First-principles data

With HISS, we obtain for V2Fe (P-3m1, No. 164) a calculated band gap of 0.00 eV.

Calculations on the (10-10) surface of PdNiSn2 (P-3m1, No. 164) (13.9 Å film) with DFT (LDA) yield a calculated band gap of 0.00 eV.